isolated neutral Ti–Ba diatomic system, lowest-lying state found, unrestricted orbitals
functional: scalar-relativistic r2SCAN
number of spin-up minus spin-down electrons with the atoms 0.8 Å apart: 0.00
number of spin-up minus spin-down electrons with the atoms 0.9 Å apart: 0.00
number of spin-up minus spin-down electrons with the atoms 1 Å apart: 2
number of spin-up minus spin-down electrons with the atoms 1.1 Å apart: 2
number of spin-up minus spin-down electrons with the atoms 1.2 Å apart: 4
number of spin-up minus spin-down electrons with the atoms 1.3 Å apart: 4

amorphous SiO2 film surface with an areal OH density of 4.1/nm², TiI4 adsorbed, slab cell with a surface area of 1.45 nm²
functional: transition-state theory on optB88-vdW//r2SCAN+rVV10
remark: not checked against measurements; one patch of a glass that a learned potential made; the slab has a lower form
Arrhenius E_des for intact molecular desorption at 250 °C: 0.74 eV
log10 of the molecular desorption rate constant in s⁻¹ at 150 °C: 9.4
log10 of the molecular desorption rate constant in s⁻¹ at 250 °C: 11.1
log10 of the molecular desorption rate constant in s⁻¹ at 350 °C: 12.3
log10 of the molecular desorption rate constant in s⁻¹ at 450 °C: 13.1